First-principles data

* (10-10)-oriented rhombohedral Ru-Ni compound RuNi surface (R-3m), 6.0 Å thick film: GGA-PBE surface energy 2.5 J/m2
* In3GaTe4 (I-42m), (100) surface, 4.1 Å film: r²SCAN calculated band gap 0.6 eV